Computed values

Crystal; Symmetry; Method; Electronic band gap at the r2SCAN+SOC level [eV]
Bi(CO3)F; P-62m; r²SCAN + spin-orbit coupling; 3.02
C11H11F5O3S; P-1; r²SCAN + spin-orbit coupling; 2.59
SrZnOSe; P63mc; r²SCAN + spin-orbit coupling; 2.54
RbTaTeO6; P-31c; r²SCAN + spin-orbit coupling; 2.95
RbKHgSe; F-43m; r²SCAN + spin-orbit coupling; 2.07
RbNaAg2Se2; P-3m1; r²SCAN + spin-orbit coupling; 0.53
thallium hexachlorohafnate; Fm-3m; r²SCAN + spin-orbit coupling; 4.26
BiSe2; C2/m; r²SCAN + spin-orbit coupling; 0.45
Fr4AtBr3; Cmmm; r²SCAN + spin-orbit coupling; 3.06
C30H38O6; P-1; r²SCAN + spin-orbit coupling; 2.01
ZnSnF4; C2/c; r²SCAN + spin-orbit coupling; 3.52
Ca5As3F; I4/mcm; r²SCAN + spin-orbit coupling; 1.28